TM run on (100) AuAg2In surface in I4/mmm, tetragonal, 6.1 Å film finished: work function = 4.37 eV
HSE06 run on (100) SrMg4 surface in I4/m, tetragonal, 10.8 Å film (remark: doubtful: the cells may differ in a second way, such as a distortion that only some of them made, so their differences needn't come from the stated change) finished: work function = 2.81 eV
optB88-vdW run on (001) Ca2W2N5 surface in C2/m, monoclinic, 22.8 Å film finished: work function = 3.16 eV
r²SCAN run on CaPd4In2, film, in (100) orientation,, about 12 Å thick (on the ordered crystal's own axes), with Mg for the outermost Ca finished: work function = 4.18 eV
MS1 run on IrNiO4, film, in (001) orientation,, about 10 Å thick (on the ordered crystal's own axes) (remark: doubtful) finished: work function = 5.98 eV
mTASK run on Ti2InN, film, in (11-20) orientation,, about 9 Å thick (on the ordered crystal's own axes) finished: work function = 3.01 eV
HSEsol run on Ti4Mo3, film, in (10-11) orientation,, about 11 Å thick ({433} on the underlying cubic axes), with Nb for the outermost Ti finished: work function = 3.35 eV
PBEsol run on Ta2Mo in I4/mmm, (110) surface, 4.5 Å film finished: work function = 4.63 eV
r2SCAN+rVV10 run on ZrSeTe in Cm, sheet, 2 layers finished: work function = 5.08 eV
HSE12 run on (100) Sn2HgBi2 surface in P-1, triclinic, 8.8 Å film finished: work function = 4.33 eV
r²SCAN run on Sr2TcO4, film, in (001) orientation,, about 13 Å thick, with Pb for the outermost Sr finished: work function = 2.60 eV
AM05 run on (11-20) Pd2NiAu surface in R-3m, rhombohedral, 5.5 Å film finished: work function = 4.67 eV
EV93 run on (010) La3Pt3Ge surface in P-1, triclinic, 10.9 Å film finished: work function = 2.15 eV
PBEsol run on (11-20) MgSn4Te5 surface in R-3m, rhombohedral, 6.6 Å film (remark: doubtful) finished: work function = 4.48 eV
WC run on (11-20) Y3Sc2 surface in R-3m, rhombohedral, 5.1 Å film finished: work function = 2.29 eV
optB88-vdW run on CaNbB4, film, in (11-20) orientation,, about 8 Å thick finished: work function = 3.77 eV
r²SCAN run on Ba6Sr8Ni in R-3, (11-20) surface, 11.3 Å film finished: work function = 2.36 eV
HSE12+SOC run on (110) LaAgInGa surface in F-43m, cubic, 12.6 Å film finished: work function = 3.69 eV
HSE12 run on (100) Rh3In surface in Pmmn, orthorhombic, 6.8 Å film finished: work function = 4.43 eV
HSE06 run on (100) RuIr2Cu2Al4 surface in I-4m2, tetragonal, 8.1 Å film finished: work function = 3.94 eV
mBEEF run on (001) Hf6CuZn5 surface in Immm, orthorhombic, 20.7 Å film finished: work function = 4.36 eV
r2SCAN+rVV10 run on (010) ordered Hf0.5Ti0.5MoN2 surface in C2/m, monoclinic, 4.3 Å film finished: work function = 3.46 eV
r²SCAN run on VRh2Ga in I4/mmm, (100) surface, 5.9 Å film finished: work function = 4.49 eV
r2SCAN+SOC run on (11-20) TaNb2VC2 surface in P3m1, trigonal, 9.2 Å film finished: work function = 3.40 eV